Calculated properties

[PBEsol on HSE06 geometries] bixbyite In2O3 [Ia-3], Os on In's site, charge +3, spin 1, on the In site with 6 O at a mean 2.19 Å, about C2 symmetry, nucleus: In with 6 O at 2.08 to 2.43 Å, 3.43 Å from the atom with the most spin, mean of 2 alike (remark: the sign means little, as η is near 1): ¹¹⁵In nuclear quadrupole coupling constant = -65.6 MHz
[B2GP-PLYP-D3(BJ)//ωB97X-D3(BJ)] gaseous NbO(OH)(OiPr)2, name: hydroxodiisopropoxooxoniobium (remark: not checked against measurements): vertical IP = 9.91 eV, adiabatic IP = 9.34 eV, adiabatic electron affinity (EA_a) = -0.18 eV, vertical detachment energy (VDE) of the anion = 0.80 eV
[transition-state theory on r2SCAN+rVV10] InF3(01-12), ligand transfer F* + SiCl4 → Cl* + SiFCl3, which hands Cl to a top In atom (originally bonded to 6 F; already with 1 Cl in place of as many F), 1.17 nm² cell (remark: this method missed its lab check on barriers; a lower path may exist): log10 of the rate per vacant site in s⁻¹ for barrier crossing from the gas phase, 1 Torr and 150 °C = -1.4, log10 of the rate per vacant site in s⁻¹ for barrier crossing from the gas phase, 1 Torr and 250 °C = -0.8, log10 of the rate per vacant site in s⁻¹ for barrier crossing from the gas phase, 1 Torr and 350 °C = -0.5, log10 of the kinetic constant in s⁻¹ for the adsorbed molecule passing over the barrier at 150 °C = 4.5, log10 of the kinetic constant in s⁻¹ for the adsorbed molecule passing over the barrier at 250 °C = 6.0, log10 of the kinetic constant in s⁻¹ for the adsorbed molecule passing over the barrier at 350 °C = 7.0
[r2SCAN ΔSCF on r2SCAN+rVV10 geometries] bare NiSi(010), in the setting Pnma, whose b is the shortest axis, N atom (bonded to C and Ta) of intact adsorbed Ta(NtBu)(NEt2)3, coverage 0.44 per nm² (remark: not checked against measurements; the thin slab distorts; the surface is metastable, as it has a lower form; a charge-transfer final state, so the main line may lie higher): core-level N 1s binding-energy shift (relative to N bonded to C and Ta in gaseous Ta(NtBu)(NEt2)3, after adding the adsorbate-free surface's work function) = 0.35 eV, final-state (screening) part of the N 1s shift (relative to N bonded to C and Ta in gaseous Ta(NtBu)(NEt2)3, after adding the adsorbate-free surface's work function) = -1.56 eV
[r2SCAN] gallium zinc oxide (amorphous, 2 Ga per 1 Zn), H atom (neighbours Ga at 1.60 Å (which has 4 O), Zn at 1.82 Å (5 O); nearest O at 2.41 and 2.47 Å) at interstitial H (charge -1; as H on metal; nearest metals Ga at 1.6 Å, Zn at 1.8 Å, Ga at 2.9 Å, Ga at 3.2 Å and Zn at 3.2 Å) (remark: such values missed their lab check, which had only other elements; a learned potential made the glass; usually not the lowest form at this charge): ²H quadrupolar coupling constant (C_Q) = 0.076 MHz, EFG asymmetry parameter η = 0.19
[r2SCAN molecular dynamics] pristine monoclinic HfO2(-111), one impact of a neutral 25 eV Kr atom, incident along the normal, aimed at a point 0.1 Å from the highest Hf atom, on a line that passes 1.69 Å from O at the top and 0.10 Å from Hf 0.9 Å below the top, slab at 0 K, at the moment of the greatest force on the projectile (remark: one trajectory, not a mean): force experienced by the projectile = 60.1 eV/Å, nearest-neighbour projectile–Hf separation dNN = 1.71 angstrom, projectile depth below the topmost host atom (negative if above) = -0.73 angstrom
[optB86b-vdW on r2SCAN geometries] RuAl [Pm-3m], Ir on Ru's site (remark: not checked against measurements): solution energy of Ir relative to bulk Ir and bulk Ru = -0.86 eV
[RPBE//rev-vdW-DF2] SiH2I2 adsorbed on Si-terminated PtSi(011) (axes b < a < c) precovered with 15.8 Si per nm², 1.58 nm² cell (remark: the same calculation in rev-vdW-DF2 missed its lab check on clean surfaces; the search may have missed a lower arrangement of the layer; it binds differently on the clean surface): change in adsorption energy relative to the clean surface (positive = weaker binding) = -0.01 eV
[CCSD(T)//ωB97X-D3(BJ)] gas-phase dissociative electron attachment e⁻ + InCpMe2 → InCpMe⁻ (rearranged) + CH3 (remark: not checked against measurements): thermochemical reaction threshold ΔE(0 K) = 0.65 eV
[HSE06] an O vacancy near the interface of Al2O3 on As-terminated In0.5Ga0.5As(001), 5.2 Å into the amorphous Al2O3 from interface 1, the upper As-terminated (001) face of In0.5Ga0.5As against Al2O3, at a site bonded to 3 Al (remark: one site in one model; one charge is only metastable; the glass itself may hold the carrier; this method missed its lab check; includes rebonding): configuration-coordinate difference ΔQ between the +1 and 0 charge states = 12.8 amu^½ Å
[RPBE//r2SCAN+rVV10] (100)-oriented MnO with a clean surface, reaction Mn* + WF6(g) → [1 W in Mn's place, with 4 F adsorbed]* + MnF2(g) at a top Mn atom (originally bonded to 5 O), 1.35 nm² cell (remark: not checked against measurements; the new atom lies far from the old one's site): conversion-step reaction energy (negative = exothermic) = -1.33 eV
[HISS] Al on Hf's site near the interface of amorphous HfO2 on amorphous SiO2, 0.2 Å into the amorphous HfO2 from interface 2, at a site bonded to 7 O (remark: one site in one model; not converged with the cell's size; the same calculation in HSE06 missed its lab check): trap energy ET − EV for the 0/-1 transition, with respect to the a-HfO2 valence band = 1.16 eV
[RPBE//r2SCAN+rVV10] Br-for-NH2 exchanged GaN(10-10) at 6.1 per nm², with one NH2 on each top Ga and one H on each top N before the exchange, reaction NH2(surface) + 1/2 Br2(g) → Br(surface) + 1/2 N2(g) + H2(g), 0.99 nm² cell (remark: not checked against measurements): average reaction energy from zero to this coverage = -0.44 eV
[HSE06] wurtzite AlN [P63mc], Cr on Al's site, charge 0, spin 3/2, about Cs symmetry, nucleus: Al with 4 N at 1.88 to 1.90 Å, 3.03 Å from the atom with the most spin, mean of 2 alike (remark: the isotropic part lacks core polarization): aluminum-27 A-tensor principal value closest to zero = 2.86 MHz, intermediate-magnitude principal value of the ²⁷Al hyperfine tensor = 3.10 MHz, ²⁷Al principal hyperfine constant Aii (largest in magnitude) = 5.33 MHz
[r2SCAN+rVV10 on rev-vdW-DF2 geometries] pristine m-ZrO2(001), ordered monolayer of the phosphonic acid C4H11O3P (R-PO(OH)2 → RPO3H* + H*, R = butyl, H* on a surface anion) (remark: this kind of calculation missed its lab check; at one density or more, protons moved, so the layer isn't quite the equation's product; at one density or more, includes a rearrangement of the surface): most favorable packing density by energy per molecule (2.48 or 3.73) = 2.48 molecules/nm²
[PBEsol on HSE06 geometries] 4H-carborundum, F-Mg pair (F(C)–Mg(Si)), 4H polytype, charge 0, spin 1/2, on the hexagonal site of C and the quasi-cubic site of Si, about C1 symmetry, nucleus: Si with 4 C at 1.87 to 1.90 Å, 3.11 Å from the atom with the most spin (remark: this charge is never the stable one; the isotropic part lacks core polarization): ²⁹Si Fermi contact term = -21.4 MHz, axial spin-dipolar term b of the ²⁹Si A-tensor (A∥ = a_iso + 2b) = -1.14 MHz
[DD-RSH-CAM] 3R-MoS2 [R3m], K on Mo's site: zero-phonon line for hole capture in charge state -2 = 0.70 eV, reorganisation energy λ for hole capture by a centre of charge -2 = 0.04 eV, peak photon energy emitted if hole capture by the -2 charge state is radiative = 0.66 eV, PL band width W(300 K) for hole capture by the -2 state = 0.11 eV
[r2SCAN-D4/SMD//B3LYP-D4 with 12 explicit outer waters] substitution of H2O in [Mn(H2O)6]²⁺ by Br⁻ to give [MnBr(H2O)5]⁺ in water (remark: the same calculation in ωB97M-V/SMD missed its lab check; the method's mean absolute error on like measurements is 2.9 log units): decadic logarithm of the complexation constant at 25 °C = -0.1
[PBEsol ΔSCF on r2SCAN+rVV10 geometries] hydroxylated α-Al2O3 (0001) facet with bridge-bonded OH at a surface concentration of 15.3/nm², Cl atom (in Cl3Ta; bonded to Ta) of the adsorbed product of the step O-H* + O-TaCl4* → (O)2TaCl3* + HCl (earlier: TaCl5 binds at O-H and loses Cl as HCl), coverage 0.73 per nm² (remark: its lab check passed, but had no case like this; the product may have lower forms): Cl 2p3/2 binding energy (referenced to the vacuum level of the adsorbate-free surface, calibrated to one measured line) = 203.23 eV
[PBEsol] a single W adatom on Cu(111) with Mn in a quarter of its top layer (remark: not checked against measurements; a lower route may have been missed; functionals disagree on its spin; the added element's arrangement is assumed): hopping diffusion barrier E_hop along the lowest-barrier direction = 1.292 eV
[RPBE//rev-vdW-DF2] CH3OH* → CH3O* + H* on Mo(110) precovered with 1.7 C6H6/nm², 1.75 nm² cell: reaction barrier measured from the adsorbed reactant = 0.42 eV, Ea,rev (from separately adsorbed products) = 1.63 eV
[transition-state theory on RPBE with r2SCAN+rVV10's prefactor] one adsorbed W atom on a (111)-oriented Pt substrate compressed by 1.5% along both in-plane directions (remark: not checked against measurements): single-path hopping rate in the most favourable direction at 25 °C = 1.6e+08 s⁻¹, single-path hopping rate in the most favourable direction at 100 °C = 1.2e+09 s⁻¹, single-path hopping rate in the most favourable direction at 250 °C = 1.3e+10 s⁻¹, single-path hopping rate in the most favourable direction at 400 °C = 4.7e+10 s⁻¹
[RPBE on rescaled r2SCAN geometries] tungsten hemicarbide [#162], N interstitial defect, most stable site, N taken from N2 gas (remark: not checked against measurements; the lowest interstitial has a host atom off its site, which may take a high barrier to reach; in the undisturbed crystal it would dissolve less, bind to vacancies more strongly and perhaps move faster): solution energy E_sol excluding zero-point energy = 1.43 eV, zero-point-corrected dissolution energy (zero-point term from r²SCAN) = 1.46 eV
[RPBE//r2SCAN+rVV10] initially bare ZrN(100), after replacing 1.2 N per nm² by 3 F each, 0.84 nm² cell: E_vac − EF = 3.42 eV, ΔΦ relative to the unmodified surface = 1.30 eV
[r2SCAN] indium zinc oxide (amorphous, 1 In per 5 Zn), Zn atom (bonded to 4 O; 3.77 Å from the defect) at an O vacancy holding two H (charge 0; as two H on metals; the missing O was bonded to 2 In and 2 Zn; nearest metals Zn at 2.1 Å, Zn at 2.1 Å, In at 2.2 Å, In at 2.8 Å and Zn at 3.2 Å) (remark: such values missed their lab check; a learned potential made the glass): ⁶⁷Zn quadrupole coupling C_Q (eQV_zz/h) = -11.3 MHz, EFG asymmetry parameter η = 0.24
[HSE06] near-interfacial C_i defect in the SiO2-on-4H-SiC(11-20) structure, 0.7 Å into the amorphous SiO2 from interface 2, bonded to 1 C + 1 O at charge +2, bonded to 1 O + 2 Si at charge -2 (remark: one site in one model; includes a wider rearrangement of the stack; this method missed its lab check): ε(+2/0) − E_VBM, 4H-SiC = 1.03 eV, +2/0 transition level below the CBM of 4H-SiC = 2.11 eV, trap energy ET − EV for the +2/0 transition, with respect to the a-SiO2 valence band = 3.15 eV, trap depth below the conduction band of amorphous SiO2, +2/0 transition = 4.32 eV, ε(0/-1) − E_VBM, 4H-SiC = 3.11 eV, 0/-1 transition level below the CBM of 4H-SiC = 0.03 eV
[rev-vdW-DF2//r2SCAN+rVV10] H2 adsorbed on Si(110)-(1×1)-H with monolayer H termination of the top Si atoms, coverage 0.80 per nm², intact (remark: not checked against measurements): adsorption energy E_ads (negative = exothermic) = -0.04 eV
[HSE06 on r2SCAN geometries] amorphous In-Zn oxide (In:Zn = 2:1), In atom (bonded to 6 O at 2.08 to 2.32 Å), defect-free, quenched sample 5 (remark: such values missed their lab check, which had only other elements; a learned potential made the glass): C_Q (e²qQ/h) of ¹¹⁵In = -208 MHz
[PW6B95-D3(BJ)//ωB97X-D3(BJ)] gas-phase ligand exchange Ir(acac)3 + AlH3 → IrH(acac)2 + AlH2(acac), acac: acetylacetonate (remark: not checked against measurements): reaction enthalpy ΔHr (298 K) = -190.2 kJ/mol
[HSE06 on r2SCAN geometries] underdense amorphous InGaZnO4 of density 5.53 g/cm³, Ga atom (neighbours O at 1.85, 1.87, 1.91, 1.97 and 2.10 Å; nearest metal Zn at 2.71 Å; 2.73 Å from the defect) at interstitial H (charge +1; as a hydroxyl; nearest metals Zn at 2.4 Å, Ga at 2.7 Å, Zn at 2.8 Å, Ga at 2.8 Å and Zn at 2.9 Å) (remark: such values missed their lab check; a learned potential made the glass; the sign means little, as η is near 1): ⁷¹Ga QCC (C_Q) = -14.8 MHz, EFG asymmetry parameter η = 0.95
[rev-vdW-DF2] CH3C(CH3)CH3 adsorbate on a tetragonal WSi2(112) slab with Si termination and a pre-existing N adlayer of 7.2 atoms nm⁻², 1.24 nm² cell (remark: this method missed its lab check on clean surfaces; the surface itself rearranges): formation energy ΔEf with respect to gaseous CH4 and H2 = 1.20 eV, change in adsorption energy relative to the clean surface (positive = weaker binding) = -0.01 eV
[LAK ΔSCF on r2SCAN geometries] indium gallium oxide (amorphous, 1 In per 2 Ga), Ga atom (with a share of the trapped electrons; neighbours O at 1.89, 1.90 and 1.90 Å; nearest metal In at 2.70 Å; 1.47 Å from the defect) at an O vacancy (charge 0; the missing O was bonded to 1 In and 2 Ga; nearest metals Ga at 1.5 Å, In at 1.5 Å, Ga at 2.5 Å, Ga at 3.3 Å and In at 3.4 Å) (remark: not checked against measurements; a learned potential made the glass): core-electron binding energy shift ΔCEBE of Ga 2p from the Ga mean in the defect-free film = -0.64 eV